ThNH (F-43m)
functional: r2SCANh
ΔHf: -1.50 eV per atom

Ti5MoSb2 (I4/mcm)
functional: DFT-r2SCAN
G: 40 GPa
E: 108 GPa

Hg3Ni2Te2Cl6 (P-3m1)
functional: DFT-r2SCAN
theoretical density: 5.50 g/cm^3
energy relative to the most stable decomposition products: 7 meV per atom
cohesive energy (E_coh): 2.55 eV per atom

Li4PbO4 (Cmcm)
functional: an optimally tuned hybrid (PBE-based)
tuned short-range Fock exchange fraction α: 24.7 %
quadratic spread of the Wannier function used to tune the functional: 1.05 Å²

MnTcI6 (P312)
functional: r2SCAN+U+rVV10
magnetic moment: 0.00 Bohr magnetons per atom

LaPtBr (P4/nmm)
functional: r2SCAN+rVV10
magnetic moment: 0.00 Bohr magnetons per atom

BaSi (Cmcm)
functional: DFT-r2SCAN
theoretical energy gap: 0.00 eV

Sr2HfGeO6 (P63/mmc)
functional: r2SCAN+rVV10
theoretical density: 6.79 g/cm^3
energy relative to the most stable decomposition products: 33 meV per atom
cohesive energy (E_coh): 6.30 eV per atom

As2O3 (P321)
functional: HSE06+D3
theoretical Eg^dir: 4.79 eV
theoretical density: 3.72 g/cm^3
energy relative to the most stable decomposition products: 82 meV per atom
experiment: As2O3 (arsenolite, Fd-3m): density = 3.87 g/cm³ (298 K, X-ray density); As2O3 (monoclinic, P21/c): band gap = 4.0 eV

Li3Fe5O9 (P21)
functional: DFT-r2SCAN
magnetic moment: 0.00 Bohr magnetons per atom

tetragonal KN3
functional: DFT-r2SCAN
theoretical density: 2.06 g/cm^3
cohesive energy (E_coh): 4.00 eV per atom
experiment: density = 2.038 g/cm³

Ba4FeO5 (P4/nmm)
functional: r2SCAN+U
magnetic moment: 0.00 Bohr magnetons per atom

HfZr2Te3S2 (R-3m), non-spin-polarized
functional: r2SCAN+rVV10
theoretical density: 6.58 g/cm^3
cohesive energy (E_coh): 5.39 eV per atom
Fermi-level density of states: 0.222 per eV per atom

LaLuS3 (Cmcm), start: r²SCAN
functional: GW (G0W0@r2SCAN)
theoretical energy gap: 1.99 eV

Y2CI (P-3m1)
functional: r2SCAN+rVV10
theoretical density: 5.17 g/cm^3
cohesive energy (E_coh): 5.35 eV per atom
Fermi-level density of states: 0.274 per eV per atom

Tl3AsSe3 (R3m)
functional: HSEsol
theoretical Eg^dir: 0.90 eV
theoretical density: 7.68 g/cm^3
energy relative to the most stable decomposition products: 7 meV per atom
experiment: band gap = 1.3 eV, density = 7.83 g/cm³